First-principles data

near-interface H_i at the GaN(0001)/Al2O3 interface, 3.5 Å into the GaN from interface 2, the N face, (000-1), of GaN against Al2O3, bonded to 1 N at charge +1, bonded to 3 Ga at charge -1, Fermi level at the VBM of GaN, against H2 molecules | HSE06 (remark: one site in one model; its depth differs with its charge; not checked against measurements) | E_form(q = +1): -1.34 eV | E_form(q = -1): 4.68 eV
amorphous SiO2 with 4.1 OH per nm², dicobalt hexacarbonyl tert-butylacetylene adsorbed, 1.45 nm² cell | r²SCAN+rVV10 (remark: one patch of a glass that a learned potential made; the slab has a lower form) | shortest O–H distance between the molecule and the surface (O in the molecule, H in the surface): 2.08 Å | net Bader charge of the adsorbed molecule: 0.00 e